Computed values

crystal, space group, system, functional, remark, result
MgSiO3, C2/m, -, DFT (r2SCAN), doubtful, hole effective mass (harmonic mean over directions) 9.181 m0
In2BP2As, P3m1, -, DFT (r2SCAN), -, C33 187.2 GPa; C44 31.16 GPa; Hill-averaged Poisson ratio 0.374; calculated Vickers hardness (empirical relation) 3.043 GPa
Li2NiFeO4, I-4m2, -, MACE-MPA-0 (machine-learned potential), -, mean atomic volume 9 Å³ per atom
GeSi3, C2, "-4.5% biaxial strain in the (001) plane, other dimensions held", DFT (PBEsol), -, E(ε) − E(0) 57.27 meV atom⁻¹; mean in-plane stress σ∥ (positive = tensile) -10.01 GPa
Pb4FeRuTa2O12, I4/mmm, -, PBE+U, -, DOS near EF (about ±0.4 eV) 0.174 states/eV per atom; spin polarisation in the vicinity of the Fermi level -67.30 %; largest local magnetic moment (spin contribution) 4.028 Bohr magnetons
LaAlGe, I4_1md, -, rev-vdW-DF2, -, ΔEf -0.7 eV per atom
La2Sc2InGa2N7, Imm2, -, PET-OMAD-S (machine-learned potential), -, mean atomic volume 13 Å³ per atom
In3AlO6, R3, -, HSE06@PBE, -, calculated direct band gap 3.631 eV
K2CoI4, P21/m, -, DFT (PBEsol), -, total magnetic moment per atom 0.4 μB per atom
PbZrO3, Amm2, -, DFT (PBE), -, CBM effective mass 0.36 m0
RbKMg2F6, P4/mmm, -2.4% biaxial strain in the (001) plane, DFT (PBEsol), -, E(ε) − E(0) 8.561 meV atom⁻¹; mean in-plane stress σ∥ (positive = tensile) -4.150 GPa
La2AlNiO6, P4/mmm, -0.5% biaxial strain in the (001) plane, DFT (PBEsol), -, relative change in the (001) interplanar spacing 0.317 %
BaMg2Pb2, P4/nmm, "+1.5% biaxial strain in the (001) plane, other dimensions held", DFT (PBEsol), doubtful, DOS near EF (about ±0.2 eV) 0.273 states/eV per atom
FeMoSi2, P21, +1% biaxial strain in the (001) plane, DFT (PBEsol), -, maximum distance from Mo to its first-shell neighbors 2.890 Å; relative change in the (001) interplanar spacing -0.969 %
Sc6TiTe2, P-62m, -, DFT (LDA), -, mean atomic volume 22 Å³ per atom
Pd2Au3In2Si3, P2/m, -, PET-OMat-S (machine-learned potential), -, mean atomic volume 18 Å³ per atom